{"compound": "interstitial N at the Σ3 (112)[1-10] symmetric tilt grain boundary in CsCl-type RhAl", "system": "one solute atom per 0.87 nm²", "method": "RPBE", "remark": "not checked against measurements", "segregation energy from an interstitial site in bulk RhAl (negative if bound) (most stable site) [eV]": -1.83}